First-principles data

tetragonal CrNi4Au3 in I4/mmm | PBEsol | V/N 13.1 A^3/atom